Simulation summary

Crystal & Space group & Case & Theory & Remark & Result \\
\hline
substitutional Ta at the Al site 2.1 Å below the Al/Ru-terminated RuAl(110) surface & - & - & rev-vdW-DF2 & this method missed its lab check on pure metals & formation energy of substitutional Ta on the Al site (referenced to the elemental solids) -0.51 eV; E$_{segr}$ from a like site at 4.2 Å depth to this site (negative if exothermic) -0.05 eV \\
amorphous In-Ga-Zn oxide (In:Ga:Zn = 4:1:1) & - & Zn atom (bonded to 4 O; 3.58 Å from the defect) at an O vacancy holding one H (charge +1; as H on metal; the missing O was bonded to 2 In, 1 Ga and 1 Zn; nearest metals Ga at 1.6 Å, Zn at 2.1 Å, In at 2.4 Å, In at 2.5 Å and Ga at 3.2 Å) & HSE06 on r2SCAN geometries & such values missed their lab check; a learned potential made the glass & C_Q (e²qQ/h) of ⁶⁷Zn -15.0 MHz \\
hafnium zirconate & Pc & ($\mathrm{Al_{Hf}}$–$\mathrm{F_{O}}$) defect complex, polar orthorhombic phase, Hf and Zr in alternate (001) planes, charge -1, spin 1/2, on the O site with 2 Hf and 1 Zr at a mean 2.11 Å, about C1 symmetry, nucleus: O with 2 Hf at 2.03 to 2.16 Å and 1 Zr at 2.12 Å, 3.51 Å from the atom with the most spin & r2SCAN on HSE06 geometries & in a test radical the isotropic part was over 25% off the all-electron value & ¹⁷O isotropic hyperfine coupling constant -22.6 MHz; axial component of the ¹⁷O hyperfine tensor, (A∥ − A$_{iso}$)/2 -3.46 MHz \\
the reaction C2H5* → CH3CH* + H* on Al/Cu-terminated η2-CuAl(001) (axes b < c < a) & - & - & rev-vdW-DF2 & not checked against measurements & reaction energy with each species adsorbed separately 0.54 eV \\
a-In-Zn-O (cation ratio In:Zn = 1:1) & - & 36 Zn atoms, defect-free, melt-quenched sample 5 & LAK on r2SCAN geometries & such values missed their lab check; a learned potential made the glass & absolute zinc-67 quadrupolar coupling C_Q averaged over all zinc atoms 22.5 MHz; mean absolute ⁶⁷Zn quadrupolar coupling constant C_Q over the 29 sites coordinated by 4 O atoms 22.4 MHz; mean absolute ⁶⁷Zn quadrupolar coupling constant C_Q over the 6 sites coordinated by 5 O atoms 18.1 MHz \\
bulk W & Im-3m & etch reaction W(s) + CO(g) → W(CO)(g) & r2SCAN+rVV10 & not checked against measurements & overall reaction energy per removed atom 7.02 eV \\
rutile stannic oxide & P4$_{2}$/mnm & $\mathrm{Ca_{Sn}}$, N↑ − N↓ equivalent to 3 μB at q = +1 and 2 μB at q = 0 & DD-r2SCAN & the spin is unsure; from an extrapolated curve; such values missed their lab check & energy released on relaxing charge state +1 from the equilibrium geometry of charge state 0 to its own 1.18 eV; Huang–Rhys factor S for relaxation in charge state +1 from the geometry of charge state 0 35 \\
amorphous Si3N4 with 4.3 NH2 and 4.3 NH per nm² & - & etch step (*N)SiF3 + HF(g) + HF(g) → *NH + HF(g) + SiF4(g) (HF breaking the last Si-N back bond, with a second HF as the proton's relay; once the site has reacted with 2 HF), initial Si site coordination: 3 F at 1.58/1.58/1.58 Å + 1 N at 1.67 Å, A$_{cell}$ = 1.16 nm² & r2SCAN+rVV10 & this method missed its lab check on barriers; a higher saddle may lie on the way; its edge-sharing tetrahedra may be unusually reactive; one patch of a glass that a learned potential made; one site of one small amorphous model; the surface is metastable, as it has a lower form & barrier height measured from the adsorbed state 1.35 eV; energy of the transition state relative to the isolated reactants -0.41 eV; activation energy of the reverse reaction, measured from the adsorbed products 0.83 eV; effective barrier including desorption, defined as the largest rise from any state to a later state 1.60 eV \\
V_Al near the Al$_{0.5}$Ga$_{0.5}$N/GaN(0001) interface, with the Al$_{0.5}$Ga$_{0.5}$N pseudomorphic & - & 6.0-Å depth in Al$_{0.5}$Ga$_{0.5}$N relative to interface 2, where Al$_{0.5}$Ga$_{0.5}$N meets the (000$\bar{1}$) N-face of GaN, 4 bonds to N & HISS & one site in one model; shallow levels aren't counted; the defect moves or rebonds away from this site; a broken-symmetry spin state & q(E$_{F}$ = E$_{VBM}$), GaN 4 e; q(E$_{F}$ = E$_{CBM}$), GaN -3 e \\
gas-phase reaction IrF$_{6}$ + CH$_{3}$CH$_{2}$OH → Ir(CH$_{3}$CH$_{2}$O)F$_{5}$ + HF & - & - & transition-state theory with Eckart tunneling on PW6B95-D3(BJ)//ωB97X-D3(BJ) & the same calculation in ωB97M-V missed its lab check on rates; strong spin-orbit coupling is left out & common logarithm of the high-pressure limiting rate coefficient in cm³ molecule⁻¹ s⁻¹ at 100 °C -24.2; common logarithm of the high-pressure limiting rate coefficient in cm³ molecule⁻¹ s⁻¹ at 200 °C -21.7; common logarithm of the high-pressure limiting rate coefficient in cm³ molecule⁻¹ s⁻¹ at 300 °C -20.1; common logarithm of the high-pressure limiting rate coefficient in cm³ molecule⁻¹ s⁻¹ at 400 °C -18.9 \\
diffusion of the pair of substitutional P and a vacancy on Ni sites along the (110) twin boundary in MnP-type NiSi & - & - & r2SCAN & not checked against measurements; a path might leave an antisite behind & migration energy along [001] 2.12 eV; migration energy along [1$\bar{1}$0] 2.12 eV \\
the gas-phase oxidative addition TaHCp2 + N2H4 → TaH(NH2)2Cp2 & - & - & PBE0-D3(BJ)//ωB97X-D3(BJ) & the same calculation in ωB97M-V missed its lab check on transition metals' reaction enthalpies; strong spin-orbit coupling is left out & Δ$_{r}$H(298 K) -240.6 kJ mol⁻¹ \\
Pt on Ta's site in amorphous TaC & - & mean over sites & r2SCAN & not checked against measurements; a learned potential made the glass; other atoms move most in some hops; some hops don't start from their lowest state; sites were chosen for an easy hop of the host's atom & E$_{m}$ into a neighbouring V_Ta 0.53 eV \\
amorphous In-Ga-Zn oxide (In:Ga:Zn = 5:1:3) & - & Zn atom (bonded to 4 O; 3.85 Å from the defect) at interstitial H (charge -1; as a hydroxyl; nearest metals In at 2.3 Å, Zn at 2.5 Å, In at 2.5 Å, In at 2.7 Å and Zn at 3.0 Å) & r2SCAN & not checked against measurements; a learned potential made the glass; metals trap two of the electrons, and in HSE06 such forms are almost never as stable as charge +1; includes a lasting rearrangement of the glass; without the cell's charged background, about 0.2 eV higher per unit of positive charge; with the core hole its sign may differ & initial-state Zn 1s core-level shift (CLS) from the mean Zn binding energy in the defect-free film 0.22 eV; initial-state Zn 1s core-level binding energy shift relative to the same atom in the defect-free structure 0.18 eV \\
clean (110) surface of molybdenum & - & band of the symmetric Mo-O stretch of OH bonded to three Mo (one mode per cell) at the reacting site after the step H2O → OH* + H* (H2O dissociates at a bond to H), lateral cell size 1.1 nm² & r2SCAN+rVV10 & such values missed their lab check in r2SCAN+rVV10; the product may have lower forms & wave number (harmonic) 451 cm⁻¹; harmonic frequency ω of the deuterated analog (D for H) 443 cm⁻¹ \\
aluminium nitride & P6$_{3}$mc & C substituting for Al at an a-type threading edge dislocation (TED), Burgers vector 1/3⟨11-20⟩, line along [0001], glide plane (1-100), core structure: 4 ring, one defect per 10.0 Å of line & r2SCAN & this method missed its lab check in Si; the clean core has a lower form, which was corrected for; the core shifts or is rebuilt, so it depends on the defects' spacing & dislocation binding energy of the defect with charge +1, positive if attractive 5.33 eV; dislocation binding energy of the defect with charge 0, positive if attractive 5.67 eV \\
gold & Fm$\bar{3}$m & freestanding 1.19-nm-thick (111)-oriented thin film, slab of 5 atomic layers, ordered H adlayer (6.8 atoms/nm²) on the top surface & r2SCAN & this method missed its lab check on elements' work functions; the adsorbed layer is unstable against desorbing as molecules & electron work function W, mean of the top and bottom sides 5.09 eV \\
aqueous cleavage of the B-O bond of B(OH)F-OSi(OH)3 (a cluster model of borosilicate glass) by F⁻ with NH4⁺ & - & 3 additional explicit water molecules, 1 M preassociated etchant, associative pathway & ωB97M-V/SMD//B3LYP-D4 & this method missed its lab check; no saddle was found, so a constrained structure stands in for it & TS3 electronic energy (B-O bond breaks, vs. free reactants) -11.9 kJ mol⁻¹ \\
amorphous 1:2:1 indium-gallium-zinc oxide & - & O atom (bonded to 1 In and 2 Ga; 2.84 Å from the defect) at an O vacancy (charge 0; the missing O was bonded to 2 Ga and 1 Zn; nearest metals Ga at 1.6 Å, Ga at 1.9 Å, Zn at 2.6 Å, Ga at 3.0 Å and Ga at 3.1 Å) & r2SCAN & not checked against measurements; a learned potential made the glass; with the core hole its sign may differ & initial-state O 1s core-level shift (CLS) from the mean O binding energy in the defect-free film -0.04 eV; initial-state O 1s core-level binding energy shift relative to the same atom in the defect-free structure -0.02 eV \\
α-AlF$_{3}$(01$\bar{1}$2), 5c site & - & ligand transfer F* + BCl3 → Cl* + BFCl2, which hands Cl to a top Al atom (originally bonded to 5 F; already with 1 Cl in place of as many F), lateral cell area of 1.92 nm² & RPBE//r2SCAN+rVV10 & not checked against measurements; other bonds change too & pre-reaction adsorption energy, negative for a bound state 0.52 eV \\
second intermediate in the aqueous cleavage of the Si-O bond of Si(OH)3-OB(OH)2 (a cluster model of borosilicate glass) by H3PO4 with H3O⁺ & - & 3 further explicit waters, etchant at 1 mol/L, its parts already together, associative path; at this point: adduct & B3LYP-D4/C-PCM & - & silicon–oxygen separation along the bond to the leaving group 1.979 angstrom \\
Mo3Al & Pm-3n & interstitial P, most stable site, P next to 3 Mo and 2 Al, host Mo displaced off the lattice sites, P taken from P2 gas & PBEsol on rescaled r2SCAN geometries & not checked against measurements & E$_{sol}$ (no ZPE) 3.05 eV; heat of solution with the ZPE correction calculated in r2SCAN 3.10 eV \\
hydroxylated monoclinic ZrO2(001), with 7.5 bridging OH per nm² & - & surface Zr atom (bonded to 6 O, and to O of the adsorbate; 1.1 Å below the adsorbate-free surface's top heavy atom) beside the adsorbed product of the step O-Hf(NEtMe)3* + H2O → O-Hf(NEtMe)2(OH)* + HNEtMe (earlier: Hf(NEtMe)4 binds at O-H and loses NEtMe as HNEtMe), coverage 0.93 per nm² & r2SCAN+rVV10 & the product may have lower forms & shortest Zr–O bond length 2.02 angstrom; largest bonded Zr–O distance 2.32 angstrom; Zr(surface)-O(adsorbate) bond distance 2.30 angstrom \\
m-hafnium dioxide & - & ($\mathrm{W_{Hf}}$–$\mathrm{Zr_{Hf}}$) defect complex, charge +1, spin 1/2, about C1 symmetry, nucleus: O with 1 W at 1.95 Å and 2 Hf at 2.12 to 2.21 Å, 1.95 Å from the atom with the most spin & r2SCAN on HSE06 geometries & in a test radical the isotropic part was over 25% off the all-electron value & ¹⁷O isotropic hyperfine coupling constant -2.93 MHz; axial component of the ¹⁷O hyperfine tensor, (A∥ − A$_{iso}$)/2 -5.50 MHz \\
Li-Ta co-doped wurtzite GaN with 16.7% Li and 16.7% Ta on the cation sites & - & fully relaxed, single Ga$_{32}$Li$_{8}$Ta$_{8}$N$_{48}$ SQS, single domain & r2SCAN & the same calculation in r2SCAN+rVV10 missed its lab check; functionals disagree widely & d33 6.7 pm/V; piezoelectric strain coefficient d33,f of a laterally clamped film, along c 4.53 pm/V \\
a-In-Zn-O (cation ratio In:Zn = 1:5) & - & O atom (bonded to 1 In and 3 Zn; 2.90 Å from the defect) at an O vacancy (charge +2; the missing O was bonded to 1 In and 3 Zn; nearest metals Zn at 1.7 Å, Zn at 1.9 Å, Zn at 2.5 Å, In at 2.7 Å and Zn at 3.3 Å) & LAK on r2SCAN geometries & such values missed their lab check; a learned potential made the glass; includes a lasting rearrangement of the glass; the sign means little, as η is near 1 & ¹⁷O quadrupolar coupling constant C_Q 1.85 MHz \\
gas-phase dissociative electron attachment e⁻ + Sn(hmds)(OH) → Sn(OH)⁻ + hmds & - & hmds: bis(trimethylsilyl)amido & ωB97M-V//ωB97X-D3(BJ) & not checked against measurements & 0 K thermochemical threshold energy 2.73 eV \\
β-gallia & - & $\mathrm{Ta_{Ga}}$, 6-fold O-coordinated Ga site, mean distance 2.00 Å, total magnetic moment 0 μB for q = +2 and 1 μB for q = +1 & DD-r2SCAN & such values missed their lab check & E$_{abs}$ for electron photoemission to the conduction band from q = +1 (vertical) 2.23 eV \\
Si & Fd-3m & interstitial Au at the perfect screw dislocation, Burgers vector 1/2⟨110⟩, line along ⟨110⟩, core structure: glide set, reconstructed with a double period, one defect per 15.4 Å of line & r2SCAN & - & distance between Au and its closest neighboring atom at the core, charge +1 2.40 angstrom; Löwdin atomic charge of Au at the dislocation core (defect charge state +1) 0.56 e; core-centre distance of the minimum-energy site, charge +1 0.5 angstrom; percentage excess in Voronoi volume, in the pristine core, at its preferred site in charge state +1 4.7 % \\
Sn-doped AlP (F-43m, 3.8×10²⁰ cm⁻³, 1.56% of Al sites substituted) & - & periodic neutral impurities, r2SCAN lattice of the undoped host, spin-orbit coupling neglected & LAK on r2SCAN geometries & not checked against measurements & doping-induced valence band edge shift (aligned at the host cores) -0.020 eV; remaining spectral weight at the top of the valence band 99 %; VBM weight on Sn 0.3 %; CBM shift upon doping, with host-core alignment -0.035 eV; unfolded spectral weight of the conduction band minimum 99 %; Sn contribution to the conduction band minimum 3.4 % \\
C substituting for Si close to the interface between SiO$_{2}$ and 4H-SiC(11$\bar{2}$0) & - & site in the amorphous SiO$_{2}$ film, 2.0 Å off interface 2, bonds to 1 carbon and 3 oxygen & HSE06 & one site in one model; its depth differs with its charge & total spin magnetisation in charge state -1 1 μB; closest-neighbor bond length of the C atom, to O, charge state -1 1.346 angstrom; net atomic charge on the C atom from IAO population analysis, charge state -1 0.34 e; largest Hirshfeld-projected spin on any one atom, an C atom, charge state -1 0.49 μB \\
a-In-Zn-O (cation ratio In:Zn = 1:2) & - & O atom (bonded to 1 In and 3 Zn; 3.64 Å from the defect) at interstitial H (charge -1; as H on metal; nearest metals Zn at 1.8 Å, In at 2.0 Å, In at 2.1 Å, Zn at 2.9 Å and Zn at 2.9 Å) & r2SCAN & such values missed their lab check; a learned potential made the glass; usually not the lowest form at this charge; includes a lasting rearrangement of the glass; the sign means little, as η is near 1 & ¹⁷O quadrupolar coupling constant C_Q -2.19 MHz; electric-field-gradient (EFG) asymmetry η 0.94 \\